Calculated properties

Bi2Sb2STe5 (Cm), neutral S-on-Sb antisite (site 2 of 2), 30-atom cell, from the pure elements
functional: MACE-MPA-0+D3(BJ) (machine-learned potential)
defect formation energy: 1.1 eV

monoclinic Mo₄W₃Ta₄ (C2/m), neutral W vacancy (VW) (next to 4 Mo, 2 Ta and 2 W), 44-site supercell, all Δμ = 0 relative to the elemental phases
functional: r2SCAN+D3(BJ)-ATM
defect formation energy: 4.4 eV